First-principles data

Q: What does DFT (LDA) give for cubic NZr (remark: without LO-TO splitting)?
A: The highest-frequency Γ mode without LO–TO splitting is 514 cm⁻¹.

Task: estimate the DFT-PBEsol result for CaNi<sub>2</sub>P<sub>2</sub> [I4/mmm] (remark: without LO-TO splitting).
Answer: highest-frequency Γ mode without LO–TO splitting 380 cm⁻¹

Task: estimate the PET-OMAD-S (machine-learned potential) result for C<sub>6</sub>HfTa<sub>5</sub> [P-3m1] (remark: without LO-TO splitting).
Answer: highest-frequency Γ mode without LO–TO splitting 700 cm⁻¹

Q: What does PET-OMat-S (machine-learned potential) give for SbAgSn2Al2 [P-6m2] (remark: without LO-TO splitting)?
A: The highest-frequency Γ mode without LO–TO splitting is 216 cm⁻¹.

Task: estimate the PBE+D3(BJ) result for Cu<sub>2</sub>Ga<sub>2</sub>SSe<sub>3</sub> [P3m1] (remark: without LO-TO splitting).
Answer: highest-frequency Γ mode without LO–TO splitting 273 cm⁻¹

Q: What does PET-OMat-S (machine-learned potential) give for CdMg<sub>2</sub>S<sub>8</sub>Zn<sub>5</sub> [R3m] (remark: without LO-TO splitting)?
A: The highest-frequency Γ mode without LO–TO splitting is 383 cm⁻¹.

Q: What does DFT (r2SCAN) give for BF<sub>4</sub>InSe [F-43m] (remark: without LO-TO splitting)?
A: The highest-frequency Γ mode without LO–TO splitting is 1035 cm⁻¹.

Q: What does MACE-MPA-0 (machine-learned potential) give for Au7GeSi [P3m1] (remark: without LO-TO splitting)?
A: The highest-frequency Γ mode without LO–TO splitting is 174 cm⁻¹.